Simulation summary

Compound & Space group & Case & Method & Remark & Result \\
\hline
free-standing slab model of the anatase (I41/amd) TiO$_{2}$ (101) surface containing 6 cation layers & - & 2×1 supercell, non-passivated, 1 Ca_Ti and 1 V_O in each 39 Å² cell, dopants placed in the outermost cation layer & r2SCAN+rVV10 & not checked against measurements & average effective coordination number (ECN) of calcium atoms 4.0; mean Ca–ligand bond length 2.209 Å; average q$_{Bader}$(Ca) 1.60 e; distance from the O vacancy to the nearest Ca atom 1.64 Å; mean bond-vector change far from the dopant atoms 0.01 Å \\
AbbA CbA-stacked HfSSe/GaSe heterobilayer with HfSSe on top (S-Hf-Se from the bottom) & - & stacking listed bottom to top, anions in uppercase, layers strained to a common in-plane lattice constant & HSE06 on r2SCAN+rVV10 geometries & not checked against measurements & valence band maximum with respect to the top-side vacuum level, at 0.17 of the Γ→K distance -6.298 eV; fraction of the VBM probability density in layer 1 from the bottom 88 %; fraction of the VBM probability density in layer 2 from the bottom 12 %; CB edge position (M point) vs. top vacuum level -4.834 eV; layer 1 character of the conduction-band minimum (bottom layer = 1) 1 %; layer 2 character of the conduction-band minimum (bottom layer = 1) 99 % \\
HfO$_{4}$Si & I4$_{1}$/amd, No. 141 & boron–lanthanum complex (B$_{\mathrm{Si}}$–La$_{\mathrm{Hf}}$), charge -1, Cs symmetry, local vibrational mode: the highest of 2, in a phonon gap & HSE06 at r2SCAN's lattice & its lab check passed, but had no case like this & vibrational frequency in the harmonic approximation 760 1/cm \\
a single Ru adatom on Au(111) under 1.5% of biaxial compression & - & - & transition-state theory on PBEsol with r2SCAN+rVV10's prefactor & not checked against measurements & k$_{hop}$ per path along the easiest direction (T = 25 °C) 8.4e+10 s⁻¹ \\